First-principles data

Calculations on Si(SiH<sub>3</sub>)(OH)<sub>2</sub>-SiH<sub>3</sub> + HF + H<sub>3</sub>O⁺ (aqueous Si–Si cleavage, Si cluster model) (explicit solvation by 3 extra waters, 1 molar etchant in preassociated form, associative channel) with PBE0-D3(BJ)/SMD//B3LYP-D4 (remark: this method missed its lab check) yield a Gibbs free energy of association of the separated reactants into the reactant complex at 25 °C of 16.1 kJ mol⁻¹.